DFT results

r2SCAN+rVV10 run on Rb4La3AcTe8 (R-3m) finished: V_zz(La) = 1.95 ×10²¹ V/m², η of the EFG at La = 0.33, absolute value of the nuclear quadrupole coupling constant of lanthanum = 9.69 MHz, La NQR frequency ν_NQR (highest line) = 2.05 MHz, V_zz(Ac) = 5.57 ×10²¹ V/m², η of the EFG at Ac = 0.00
r2SCAN run on BaAgF4 (I4/mcm) finished: V_zz(Ag) = -6.57 ×10²¹ V/m², η of the EFG at Ag = 0.33, V_zz(Ba) = 4.60 ×10²¹ V/m², η of the EFG at Ba = 0.00, absolute value of the nuclear quadrupole coupling constant of barium = 26.3 MHz, Ba NQR frequency ν_NQR (highest line) = 13.1 MHz
r2SCAN+U run on melilite-type Ba2FeGe2O7 finished: V_zz(Ge) = 8.91 ×10²¹ V/m², η of the EFG at Ge = 0.65, absolute value of the nuclear quadrupole coupling constant of germanium = 42.2 MHz, Ge NQR frequency ν_NQR (highest line) = 6.79 MHz
r2SCAN run on FeNiPd14 (Amm2) finished: V_zz(Fe) = -2.97 ×10²¹ V/m², η of the EFG at Fe = 0.12, V_zz(Ni) = -2.48 ×10²¹ V/m², η of the EFG at Ni = 0.62, absolute value of the nuclear quadrupole coupling constant of nickel = 9.71 MHz, Ni NQR frequency ν_NQR (highest line) = 5.16 MHz
r2SCAN run on Ni6InSi (P4/mmm) finished: V_zz(In) = 3.38 ×10²¹ V/m², η of the EFG at In = 0.00, absolute value of the nuclear quadrupole coupling constant of indium = 63.1 MHz, In NQR frequency ν_NQR (highest line) = 10.5 MHz, V_zz(Si) = -0.53 ×10²¹ V/m², η of the EFG at Si = 0.00
r2SCAN+rVV10 run on Tl2CdI2F2 (I4/mmm) finished: V_zz(Tl) = 9.31 ×10²¹ V/m², η of the EFG at Tl = 0.00, V_zz(Cd) = -4.11 ×10²¹ V/m², η of the EFG at Cd = 0.00, V_zz(I) = 22.7 ×10²¹ V/m², η of the EFG at I = 0.00
r2SCAN+rVV10 run on MgI2·2H2O (C2/m) finished: V_zz(I) = 10.1 ×10²¹ V/m², η of the EFG at I = 0.75, absolute value of the nuclear quadrupole coupling constant of iodine = 168 MHz, I NQR frequency ν_NQR (highest line) = 46.4 MHz
r2SCAN run on PdAg5Au6 (C2/m) finished: V_zz(Pd) = -2.38 ×10²¹ V/m², η of the EFG at Pd = 0.01, absolute value of the nuclear quadrupole coupling constant of palladium = 38.0 MHz, Pd NQR frequency ν_NQR (highest line) = 11.4 MHz
r2SCAN+rVV10 run on CsHoMgCl6 (P312) finished: V_zz(Cs) = -5.89 ×10²¹ V/m², η of the EFG at Cs = 0.00, absolute value of the nuclear quadrupole coupling constant of cesium = 0.489 MHz, Cs NQR frequency ν_NQR (highest line) = 0.105 MHz, V_zz(Mg) = -0.133 ×10²¹ V/m², η of the EFG at Mg = 0.00
r2SCAN+rVV10 run on NaTlCl4 (I41/a) finished: V_zz(Na) = 0.26 ×10²¹ V/m², η of the EFG at Na = 0.00, absolute value of the nuclear quadrupole coupling constant of sodium = 0.651 MHz, Na NQR frequency ν_NQR (highest line) = 0.325 MHz, V_zz(Tl) = 12.8 ×10²¹ V/m², η of the EFG at Tl = 0.00
r2SCAN run on Ti5Ru4Ga (P4/mmm) finished: V_zz(Ga) = -1.60 ×10²¹ V/m², η of the EFG at Ga = 0.00, absolute value of the nuclear quadrupole coupling constant of gallium = 6.63 MHz, Ga NQR frequency ν_NQR (highest line) = 3.31 MHz
r2SCAN run on Ti2CuAs3 (P-4m2) finished: V_zz(Ti) = 1.54 ×10²¹ V/m², η of the EFG at Ti = 0.69, absolute value of the nuclear quadrupole coupling constant of titanium = 9.18 MHz, Ti NQR frequency ν_NQR (highest line) = 1.87 MHz, V_zz(Cu) = 3.67 ×10²¹ V/m², η of the EFG at Cu = 0.00